Q: What does PBE+D3(BJ) give for an ultrathin sheet of BiInMnTe4 (R3m, No. 160) (1 layer)?
A: The magnetization M is 0.7 μB per atom.

Task: estimate the r²SCAN result for a substitutional K impurity at the Ba site in fluorite-type BaCl2 (12.5% K) (remark: doubtful: the moment doesn't fit the electron count, so bands are partly filled on this k-mesh).
Answer: net spin magnetic moment per cell 0.897 Bohr magnetons and largest atomic spin magnetic moment 0.063 Bohr magnetons